DFT results

Formula  Symmetry  Case  Method  Remark  Result
Gd2Pd2O5  P42/m  at 300 K  DFT (r2SCAN)  -  50% quantile of the κ_L-weighted phonon frequency distribution 50 cm^-1; 90% quantile of the κ_L-weighted phonon frequency distribution 164 cm^-1
BS  P3̄m1  -  r²SCAN and r²SCAN+rVV10  -  electronic dielectric constant 5.79; lattice contribution to the static dielectric constant 0.49; refr. index 2.41; birefringence Δn 0.636; sub-gap reflectivity R 0.171; electronic polarisability 4.09 Å³ per formula unit
CsFeS2  Immm  -  r²SCAN+rVV10  -  vibrational contribution to the free energy at 50 K 32 meV per atom; vibrational contribution to the free energy at 100 K 26 meV per atom; vibrational contribution to the free energy at 200 K 3 meV per atom; vibrational contribution to the free energy at 298 K -31 meV per atom; vibrational contribution to the free energy at 600 K -176 meV per atom; vibrational contribution to the free energy at 1000 K -427 meV per atom
beta-NaFeO2-type MgSnN₂  -  -  DFT (r2SCAN)  signs depend on the cell's orientation  piezoelectric strain coefficient d15 -6.4 pC/N; piezoelectric strain coefficient d24 -5.3 pC/N; piezoelectric strain coefficient d31 -3.4 pC/N; piezoelectric strain coefficient d32 -4.3 pC/N; piezoelectric strain coefficient d33 8.8 pC/N